| formula | space group | method | result |
|---|---|---|---|
| In | Fddd, no. 70 | DFT (r2SCAN) | elastic tensor component C44 3.5 GPa; elastic tensor component C55 7.4 GPa; elastic tensor component C66 5.8 GPa |
| Pm2BaF8 | C2/m, no. 12 | DFT (r2SCAN) | first-neighbor distance r(Pm–F) 2.31 Å; first-neighbor distance r(Ba–F) 2.70 Å |